DFT results

A two-dimensional structure of In2SbI [P63mc] (3L) was studied in HSE06@PBE, where its calculated smallest valence-to-conduction band gap at the same k-point equals 1.110 eV.

Within PBE, the CaCuP (11-20) surface [P63/mmc] (t_film = 4.0 Å) is found to have a calculated smallest valence-to-conduction band gap at the same k-point of 0.963 eV.

A (100) film of ZrTiO4 (about 8 Å thick, with Se for the outermost O) was studied in PBE, where its calculated smallest valence-to-conduction band gap at the same k-point equals 2.489 eV.

Y2Hf2O7 [C2/m] was studied in HSE03, where its calculated smallest valence-to-conduction band gap at the same k-point equals 5.858 eV.

Within HSEsol, a (11-20)-oriented slab of LaCuO2 (~8 Å thick, outermost La replaced by Al) is found to have a calculated smallest valence-to-conduction band gap at the same k-point of 3.532 eV.

CaBe2CS [P3m1] was studied in PBE, where its calculated smallest valence-to-conduction band gap at the same k-point equals 2.167 eV.

Within HSE06, the GeSiO4 (010) surface [Cmmm] (t_film = 12.3 Å) is found to have a calculated smallest valence-to-conduction band gap at the same k-point of 4.013 eV.

Within HSE06@PBE, the B2NP (11-20) surface [R3m] (t_film = 8.6 Å) is found to have a calculated smallest valence-to-conduction band gap at the same k-point of 1.986 eV.